Computed values

formula	symmetry	case	method	remark	defect-induced change in the 4f binding energy of one hafnium atom 2.8 Å from the center of the defect (initial-state model, relative to the perfect crystal) [eV]	defect-induced change in the 4f binding energy of one hafnium atom 3.0 Å from the center of the defect (initial-state model, relative to the perfect crystal) [eV]	defect-induced change in the 4f binding energy of one hafnium atom 4.0 Å from the center of the defect (initial-state model, relative to the perfect crystal) [eV]	defect-induced change in the 4f binding energy of one hafnium atom 4.3 Å from the center of the defect (initial-state model, relative to the perfect crystal) [eV]
tetragonal hafnium silicate	No. 141	Al(Si)-Al(Si) complex, net charge 0 e	r2SCAN	such values missed their lab check, which had only other elements; the frozen core may make Hf's shifts 10 to 20% too large	-0.55	-0.01	-0.27	0.02